First-principles data

hydroxylated α-Al2O3(1-102) surface with 4.1 terminal and 4.1 bridging OH groups per nm², C atom (bonded to 3 H and C) of intact adsorbed acetic acid, coverage 0.82 per nm² / r2SCAN ΔSCF on r2SCAN+rVV10 geometries (remark: a bond of the surface opens) / core-level C 1s binding energy (from the vacuum level of the adsorbate-free surface, calibrated to one measured line): 290.04 eV
P/θ-CuAl2(101) (Al/Cu-terminated), atomic adlayer, 1.41 nm² cell / optB88-vdW//rev-vdW-DF2 (remark: not checked against measurements; the surface itself rearranges; at best metastable in rev-vdW-DF2; may be far too high, as forms that rebuild the surface were set aside) / mean formation energy per adsorbate (14.9 per nm², against PH3(g) and H2(g)): -0.36 eV
a-Ga-Zn-O (cation ratio Ga:Zn = 1:1), O atom (bonded to 2 Ga and 1 Zn; 3.52 Å from the defect) at interstitial H (charge +1; as a hydroxyl; nearest metals Zn at 2.4 Å, Zn at 2.4 Å, Zn at 2.6 Å, Ga at 2.7 Å and Zn at 2.7 Å) / r²SCAN (remark: not checked against measurements; a learned potential made the glass; includes a lasting rearrangement of the glass; without the cell's charged background, about 0.2 eV higher per unit of positive charge; with the core hole its sign may differ) / initial-state O 1s binding-energy shift (relative to its element's mean in the defect-free film): 0.37 eV / initial-state O 1s binding-energy shift (relative to the same atom without the defect): -0.03 eV
bond scission of adsorbed CHCHCHCHCHCH that gives CHCHCHCCHCH* and H* on rhodium (100) / rev-vdW-DF2 (remark: not checked against measurements) / reaction energy (each species adsorbed separately): -0.03 eV
α-cristobalite SiO2(101) surface with 4.9 single silanol groups per nm², band of the antisymmetric deformation of CH3 bonded to Si (6 modes per cell) at the reacting site before the step O-SiMe3* + HfCl4 → O-HfCl3* + SiMe3Cl (earlier: SiMe3(NMe2) binds at O-H and loses NMe2 as HNMe2), 1.6 nm² cell / GGA-PBEsol (remark: not checked against measurements) / infrared intensity (per cell, field normal to the surface): 11 km/mol
monoclinic ZrO2 (P21/c), Ca on Zr's site next to interstitial H, charge 0, spin 1/2, about C1 symmetry, nucleus: O with 2 Zr at 2.09 to 2.14 Å, 1 O at 2.30 Å and 1 Ca at 2.50 Å, with the most spin / HSE (remark: this charge is never the stable one) / principal ¹⁷O hyperfine value (smallest in size): 45.8 MHz / principal ¹⁷O hyperfine value (middle in size): 47.6 MHz / principal ¹⁷O hyperfine value (largest in size): -254 MHz / core-polarization part of the isotropic ¹⁷O hyperfine coupling: 86.3 MHz
V_O + F near the interface of a-ZrO2 on a-Al2O3, 0.1 Å into the amorphous Al2O3 from interface 1 / r²SCAN (remark: one site in one model; shallow levels aren't counted; the defect moves or rebonds away from this site; includes a wider rearrangement of the stack) / stable charge with the Fermi level at the VBM of amorphous ZrO2: 1 e / stable charge with the Fermi level at the CBM of amorphous ZrO2: -1 e
InP (F-43m), (100) surface, 20.7 Å slab, with a stepped cut in a cell of 5.91 × 5.91 Å, for the In atom 1.82 Å below the outermost atom / r²SCAN (remark: the clean faces are a reconstruction, which may need heat to form; may depend on the slab's thickness) / Bader charge: 0.88 e / shortest In-P distance: 2.566 Å
single Sb adatom on H-terminated Si(111) (one H per surface Si atom) / r2SCAN+rVV10 (remark: not checked against measurements; it has partly or wholly broken a bond of the surface) / adsorption energy from the free atom (negative if bound): -1.489 eV
bromellite (beryllia), interstitial H atom paired with B at the Be position (H_i–B_Be), charge 0, atom: O with 1 B at 1.52 Å and 3 Be at 1.67 to 1.73 Å, 1.5 Å from the defect / HSE06 ΔSCF on r2SCAN geometries (remark: such values missed their lab check) / core-level O 1s binding-energy shift (relative to the perfect crystal): 0.78 eV
boundary diffusion of Ga in hcp Ru along the (10-12)[1-210] symmetric tilt boundary / RPBE (remark: the same calculation in r2SCAN missed its lab check; may depend on the cell's width) / migration barrier of the Ga interstitial or interstitialcy (along [10-1-1]): 1.50 eV
aqueous oxidation of the Ge-Ge bond of GeH3-GeH3 (a cluster model of germanium) by H2O2, 3 further explicit waters, etchant at 1 mol/L, one-step oxidation / ωB97M-V/C-PCM//B3LYP-D4 (remark: this method missed its lab check) / Gibbs energy of the transition state relative to the separated reactants (2 Ge-O bonds form, Ge-Ge breaks and O-O breaks, 25 °C): 174.0 kJ/mol
Ni(PF3)4* dissociation to Ni(PF3)3* + PF3* on Ni2Al3(10-11)-Al / optB88-vdW//rev-vdW-DF2 (remark: this method puts whole depositions too far uphill; an adsorbate has partly split) / reaction energy (each species adsorbed separately): -2.40 eV
anatase TiO2(101) after fluorination to 10.3 F nm⁻², reaction Ti* + 4 F* + 3 SiH4(g) → Ti vacancy + TiH3F(g) + 3 SiH3F(g) at a top Ti atom (originally bonded to 4 O and 2 F), 1.16 nm² cell / RPBE//r2SCAN+rVV10 (remark: r2SCAN+rVV10 missed its lab check on which materials etch) / overall reaction energy per atom removed: 4.58 eV
H_i defect in amorphous In-Hf-Zn oxide, cation ratio In:Hf:Zn = 3:1:2, 145-atom sample no. 5 / HSE06 (relaxed in HSE06) + transition-state theory with r2SCAN prefactors (remark: a learned potential made the glass; the activation energy is too high, to judge by measurements on In-Ga-Zn oxides) / activation energy of the defect's diffusivity (charge +1, 100 to 400 °C): 1.22 eV / log10 of the diffusivity's Arrhenius prefactor in cm²/s (charge +1, 100 to 400 °C): -1.9
surface dissociation step CO2* + * → CO* + O* on Si/Ti-terminated Ti5Si3(0001) / optB88-vdW//rev-vdW-DF2 (remark: the same calculation in rev-vdW-DF2 missed its lab check; the program warned about an electronic state; the saddle is mainly another motion than the bond's breaking) / activation barrier from the adsorbed reactant: 0.49 eV / energy of the transition state relative to the gas-phase reactant: -1.76 eV
gallium(III) arsenide (GaAs), Zr at the Ga position (ZrGa), in its lowest form at each charge / DD-r2SCAN / transition level above valence band (+1/0): 1.04 eV / pressure coefficient of the transition level's height above the valence band (+1/0): -4 meV/GPa / pressure coefficient of the transition level's depth below the conduction band (+1/0): 118 meV/GPa
HfZrO4 (Pc), Si on Hf's site next to interstitial H, polar orthorhombic phase, Hf and Zr in alternate (001) planes, charge 0, spin 1/2, about C1 symmetry, nucleus: O with 1 Si at 1.64 Å, 1 Hf at 2.12 Å and 1 Zr at 2.26 Å, 1.64 Å from the atom with the most spin / PBEsol on HSE06 geometries (remark: this charge is never the stable one) / isotropic ¹⁷O hyperfine coupling a: -25.1 MHz / axial ¹⁷O hyperfine coupling b (A∥ = a + 2b): -5.47 MHz / quadrupole coupling eQVzz/h of ¹⁷O: 2.96 MHz / net spin on the atom (in its Voronoi cell): 0.033 electrons
layered hexagonal (held flat) GaN with Be on 16.7% of the cation sites and Hf on 16.7% of the cation sites, stress-free, one quasi-random Ga32Be8Hf8N48 cell / r2SCAN+rVV10 / effective coordination number of Ga: 3.6 / mean bond length of Ga: 1.941 Å / effective coordination number of Be: 3.0 / mean bond length of Be: 1.758 Å / effective coordination number of Hf: 4.3 / mean bond length of Hf: 2.071 Å
third intermediate in the aqueous cleavage of the Si-O bond of Si(NH2)2(OH)-OSiH3 (a cluster model of silicon oxynitride) by HO2⁻ (keeping its O-O bond), 3 further explicit waters, etchant at 1 mol/L, associative path; at this point: adduct / B3LYP-D4/C-PCM / Si-O distance (bond to the leaving group): 1.760 Å
(111) surface of iridium with 25% of its fcc hollows occupied by oxygen in a 2×2 superstructure, O atom (bonded to C; O-C 1.18 Å; one of 2 alike) of intact adsorbed dicobalt hexacarbonyl tert-butylacetylene, coverage 0.98 per nm² / PBEsol ΔSCF on r2SCAN+rVV10 geometries (remark: not checked against measurements; at best metastable, as a reacted form is lower) / core-level O 1s binding-energy shift (relative to O bonded to C in gaseous CCTBA, after adding the adsorbate-free surface's work function): -2.62 eV
reaction of GeCl2(NH2)2 with NH3 to form GeCl(NH2)3 and HCl in the gas phase / transition-state theory with Eckart tunneling on ωB97M-V//ωB97X-D3(BJ) (remark: this method missed its lab check on rates) / log10 of the rate constant in cm³ molecule⁻¹ s⁻¹ (100 °C, high-pressure limit): -17.7 / log10 of the rate constant in cm³ molecule⁻¹ s⁻¹ (200 °C, high-pressure limit): -16.9 / log10 of the rate constant in cm³ molecule⁻¹ s⁻¹ (300 °C, high-pressure limit): -16.4 / log10 of the rate constant in cm³ molecule⁻¹ s⁻¹ (400 °C, high-pressure limit): -16.0
alpha-quartz GeO2 (P3121), F on O's site next to a vacancy of Ge, charge -3, atom: F with 1 Ge at 1.72 Å, part of the defect / r²SCAN / Bader charge of F (ground state): -0.71 e
polar orthorhombic (Pca21) HfO2 with Si on 3.12% of the cation sites and Ce on 3.12% of the cation sites, stress-free, one quasi-random Hf30SiCeO64 cell / LDA (remark: not checked against measurements) / lattice constant a: 5.195 Å / lattice constant b: 4.975 Å / lattice constant c: 5.001 Å
gas-phase dissociation ScCl3(thf)⁺ → ScCl2(thf) + Cl⁺, thf: tetrahydrofuran / ωB97M-V//ωB97X-D3(BJ) (remark: not checked against measurements) / dissociation energy at 0 K: 8.39 eV
(001)-oriented polar orthorhombic Hf0.5Zr0.5O2 film (space group Pca2_1) between two short-circuited RuAl(110) electrodes, 8 cation planes thick, ordered alloy, CsCl-type RuAl strained to fit the film, abrupt single-domain model, polarization counted from cubic fluorite, with 1/2 O added for each outermost cation at its top interface, polarized toward the top interface / PBEsol on r2SCAN+rVV10 geometries (remark: not checked against measurements; includes any change in the interface's reconstruction) / energy change from the stoichiometric interface (relative to O2 at 0 K, uncorrected): -3.73 eV per O added
gallium(III) nitride (GaN), N interstitial paired with Ge at the Ga position (N_i–Ge_Ga), charge +1, spin 1/2, about C1 symmetry, nucleus: Ga with 4 N at 1.90 to 1.93 Å, 1.9 Å from the atom with the most spin / PBEsol on HSE06 geometries / quadrupole coupling eQVzz/h of ⁶⁹Ga: 23.2 MHz / net spin on the atom (in its Voronoi cell): 0.015 electrons
germanium (Ge), single vacancy paired with a substitutional As impurity (VGe–AsGe), at the measured lattice, charge 0, spin 1/2, about Cs symmetry, nucleus: As with 3 Ge at 2.48 Å, part of the defect, 3.62 Å from the atom with the most spin / HSE (remark: probably depends on the cell's size; sensitive to the k-mesh; rough, as it's sensitive to the k-mesh; the isotropic part lacks core polarization; in a test radical the isotropic part was over 25% off the all-electron value) / principal ⁷⁵As hyperfine value (smallest in size): -0.16 MHz / principal ⁷⁵As hyperfine value (middle in size): 1.63 MHz / principal ⁷⁵As hyperfine value (largest in size): 2.59 MHz
[Mg(C3H3O4)(H2O)4]+ in water, octahedral, singlet, ligand bound by 2 carboxyl O, protonated at carboxyl O; ligand, in any protonation state: malonate / ωB97M-V/SMD//B3LYP-D4 with no outer waters / intrinsic atomic orbital charge on Mg: 1.65 e / intrinsic atomic orbital charge on the malonate ligand: -0.87 e / mean intrinsic atomic orbital charge per water ligand: 0.05 e / intrinsic atomic orbital charge on the most positive H: 0.438 e
aqueous oxidation of the Si-P bond of Si(OH)3-PH2 (a cluster model of phosphorus-doped silicon) by H2O2, 3 further explicit waters, etchant at 1 mol/L, multistep oxidation / ωB97M-V/C-PCM//B3LYP-D4 (remark: this method missed its lab check) / Gibbs energy of the reactant complex relative to the separated reactants (25 °C): 17.0 kJ/mol / Gibbs energy of the intermediate relative to the separated reactants (adduct, 25 °C): 93.1 kJ/mol / Gibbs energy of the second transition state relative to the separated reactants (P-O forms, Si-P breaks, O-O breaks and 2 H transfers, 25 °C): 115.8 kJ/mol / Gibbs energy of the product complex relative to the separated reactants (25 °C): -414.2 kJ/mol
amorphous In-Zn oxide (In:Zn = 1:1), O atom (bonded to 2 In and 2 Zn; 2.72 Å from the defect) at an O vacancy (charge +2; the missing O was bonded to 4 In; nearest metals In at 2.3 Å, In at 2.5 Å, In at 2.7 Å, In at 2.8 Å and Zn at 3.1 Å) / r²SCAN (remark: not checked against measurements; a learned potential made the glass; includes a lasting rearrangement of the glass; without the cell's charged background, about 0.2 eV higher per unit of positive charge; with the core hole its sign may differ) / initial-state O 1s binding-energy shift (relative to its element's mean in the defect-free film): 0.50 eV / initial-state O 1s binding-energy shift (relative to the same atom without the defect): 0.24 eV
Sn_3 cluster on the clean TiC(100) surface, lowest flat-lying form / r2SCAN+rVV10 / shortest Sn-Sn distance within the cluster: 2.98 Å / shortest distance to a surface C atom: 2.22 Å / net Bader charge on the cluster: 0.66 e / net Hirshfeld spin moment on the cluster: 0.0 μB / adhesion energy against the free cluster frozen in this shape (positive if bound): 6.35 eV